[r2SCAN+rVV10 and r2SCAN] tetragonal Al5AuTe8 in P-42m, No. 111: effective e33 along the optimum direction = 0.11 C/m2, maximum longitudinal piezoelectric coefficient d33* = 2.1 pC/N, maximum piezoelectric strain constant in shear = 4.3 pC/N, absolute value of the hydrostatic piezoelectric modulus dh = 0.0 pC/N, largest longitudinal open-circuit electric field per unit uniaxial stress = 22.3 mV m/N, maximum k_t² = 0.2 %
[DFT (r2SCAN)] tetradymite Bi2STe2, S 2p XPS peak, reference: 2H-TaS2, in space group 194: electron binding energy with the valence band edge Ev taken as zero = 160.62 eV, XPS chemical shift = -0.19 eV, initial-state CLS = 0.05 eV, final-state contribution to the core-level shift = -0.24 eV
[r2SCAN+U] trigonal CaF6SrV in P-31c, No. 163, T/K = 300: lattice thermal conductivity along the a axis = 2.8 W/m·K, b-axis lattice thermal conductivity = 2.8 W/m·K, κ_lat (c axis) = 2.8 W/m·K
[HSE06 with spin–orbit coupling] tetragonal B2GeRh5Sc2 in P4/mbm, No. 127, hole transport: Seebeck coefficient at 600 K and a carrier concentration of 1e+18 cm⁻³ = -21 μV K⁻¹, Seebeck coefficient at 600 K and a carrier concentration of 1e+19 cm⁻³ = -21 μV K⁻¹, Seebeck coefficient at 600 K and a carrier concentration of 1e+20 cm⁻³ = -21 μV K⁻¹, Seebeck coefficient at 600 K and a carrier concentration of 1e+21 cm⁻³ = -21 μV K⁻¹
[DFT (r2SCAN)] rosiaite-type calcium metaantimonate: rms displacement of Ca along c at 298 K = 0.076 angstrom, root-mean-square displacement of calcium perpendicular to the c axis at 298 K = 0.086 angstrom, rms displacement of Sb along c at 298 K = 0.074 angstrom, root-mean-square displacement of antimony perpendicular to the c axis at 298 K = 0.058 angstrom, rms displacement of O along c at 298 K = 0.086 angstrom, root-mean-square displacement of oxygen perpendicular to the c axis at 298 K = 0.080 angstrom
[r2SCAN+U] NiTi4(PO4)6 in R-3, at 600 K: lattice thermal conductivity along the a axis = 1.9 W/m·K, b-axis lattice thermal conductivity = 1.9 W/m·K, κ_lat (c axis) = 1.6 W/m·K
[DFT (r2SCAN)] tetragonal La2Mn2O3Se2 in I4/mmm, No. 139: root-mean-square displacement of La along one axis at 0 K = 0.034 angstrom, root-mean-square displacement of Mn along one axis at 0 K = 0.052 angstrom, root-mean-square displacement of O along one axis at 0 K = 0.061 angstrom, root-mean-square displacement of Se along one axis at 0 K = 0.044 angstrom
[HSE06 with spin–orbit coupling] monoclinic Bi3S6Sc in P2_1/m, No. 11, hole transport: peak thermoelectric power factor per relaxation time at room temperature = 3.9 ×10¹⁰ W/(m K² s), peak thermoelectric power factor per relaxation time at 600 K = 8.9 ×10¹⁰ W/(m K² s), peak thermoelectric power factor per relaxation time at 900 K = 15 ×10¹⁰ W/(m K² s)
[r2SCAN with spin–orbit coupling] Cd(H2PO3)2·H2O in P-1, electrons: peak thermoelectric power factor per relaxation time at room temperature = 9.7 ×10¹⁰ W/(m K² s), peak thermoelectric power factor per relaxation time at 600 K = 18 ×10¹⁰ W/(m K² s), peak thermoelectric power factor per relaxation time at 900 K = 23 ×10¹⁰ W/(m K² s)
[DFT (r2SCAN)] cubic BiIrZr in F-43m, No. 216: phonon free energy Fph(50 K) = 25 meV/atom, phonon free energy Fph(100 K) = 21 meV/atom, phonon free energy Fph(200 K) = -1 meV/atom, phonon free energy Fph(298 K) = -35 meV/atom, phonon free energy Fph(600 K) = -181 meV/atom, phonon free energy Fph(1000 K) = -435 meV/atom
[DFT (r2SCAN)] Ca2TaN3 in Cmc21: phonon frequency ω of the mode with the highest Raman intensity = 813 cm^-1, percent area of the most intense Raman band = 25, Raman efficiency dS/dΩ of the most intense line = 200 ×10⁻⁹ per cm per sr, total Raman scattering efficiency = 820 ×10⁻⁹ per cm per sr, Tr(ε∞)/3 = 5.01
[r2SCAN and PBEsol+U] stannite-type Ag2FeS4Sn (remark: signs depend on the cell's orientation): piezoelectric modulus e14 = 0.19 C/m2, piezoelectric modulus e36 = 0.20 C/m2